Simulation summary

Calculations on a C atom (in a molecule with no bond to the surface; bonded to H and 2 C; one of 4 alike) of intact adsorbed benzotriazole on Si(100)-(2×1), with one OH and one H on each dimer, and every OH on the same side of the row (coverage 0.85 per nm²) with PBEsol ΔSCF on r2SCAN+rVV10 geometries (remark: not checked against measurements; the surface is metastable, as it has a lower form) yield a core-level C 1s binding-energy shift (relative to C bonded to H and 2 C in gaseous benzotriazole, a mean over 4 such atoms) of -0.67 eV.

With r2SCAN ΔSCF on r2SCAN+rVV10 geometries, we obtain for a C atom (in a molecule with no bond to the surface; bonded to N and 3 C; one of 2 alike) of intact adsorbed W(NtBu)2(NMe2)2 on α-cristobalite SiO2(101) with 2.4 OSiMe3 and 2.4 OH per nm² (coverage 0.61 per nm²) (remark: not checked against measurements; one of several forms of this termination) a core-level C 1s binding-energy shift (relative to C bonded to N and 3 C in gaseous W(NtBu)2(NMe2)2) of -0.58 eV, an initial-state part of the C 1s shift (relative to C bonded to N and 3 C in gaseous W(NtBu)2(NMe2)2) of -0.09 eV and a final-state (screening) part of the C 1s shift (relative to C bonded to N and 3 C in gaseous W(NtBu)2(NMe2)2) of -0.49 eV.

With r2SCAN ΔSCF on r2SCAN+rVV10 geometries, we obtain for a C atom (in a molecule with no bond to the surface; bonded to H and 2 C; one of 3 alike) of intact adsorbed Ir(acac)3 on hydroxylated α-Al2O3(0001) slab carrying 15.3 bridging OH groups per square nanometer of surface (coverage 0.73 per nm²) (remark: not checked against measurements) a core-level C 1s binding-energy shift (relative to C bonded to H and 2 C in gaseous Ir(acac)3) of -0.49 eV, an initial-state part of the C 1s shift (relative to C bonded to H and 2 C in gaseous Ir(acac)3) of 0.07 eV and a final-state (screening) part of the C 1s shift (relative to C bonded to H and 2 C in gaseous Ir(acac)3) of -0.56 eV.

Calculations on a C atom (bonded to 3 H and Si; C-Si 1.85 Å) of intact adsorbed SiMe2Cl2 on surface-hydroxylated m-HfO2(-111) (2.3 OH_t and 2.3 OH_br per nm²) (coverage 0.76 per nm²) with r2SCAN ΔSCF on r2SCAN+rVV10 geometries (remark: not checked against measurements; partly dissociated, with a bond stretched by over 18%; at best metastable, as a reacted form is lower) yield a core-level C 1s binding-energy shift (relative to C bonded to 3 H and Si in gaseous SiMe2Cl2) of -1.24 eV, an initial-state part of the C 1s shift (relative to C bonded to 3 H and Si in gaseous SiMe2Cl2) of -0.28 eV and a final-state (screening) part of the C 1s shift (relative to C bonded to 3 H and Si in gaseous SiMe2Cl2) of -0.96 eV.